Compound	Method	Result
AlN(0001)A grown on InS(101)	r2SCAN+rVV10	ideal work of separation (W_sep) 2.48 J/m²; smallest cross-interface atomic separation 2.16 Å; interface dipole -1.47 eV
Pnnm Pd2B(101) on Pmc21 InGaN2(010) [wurtzite (10-10)]	r2SCAN+rVV10	smallest cross-interface atomic separation 1.39 Å; interface dipole 0.673 eV